DFT results

PBE+D3(BJ) gives aluminum at the zinc position (AlZn) (site 1 of 3) in MgZn$_5$O$_6$ (#146) (substitution level 1/20) (remark: doubtful: it includes the strain energy of another functional's geometry) a substitution energy of -2.6 eV.
SevenNet-0 (machine-learned potential) predicts that TiMoCo2Si2 (Pmn21) (remark: without LO-TO splitting) has a top optical phonon of 382 cm-1.
DFT (LDA) gives ScGa (110) (#221) (slab thickness = 4.7 Å) a work function of 3.8 eV.
DFT-r2SCAN gives a neutral missing tin atom (VSn) in SnGe (#51) (supercell size: 32 atoms) a mean outward shift of the defect site's first shell of neighbours of -0.421 Å and a largest shift of a host atom of 0.582 Å.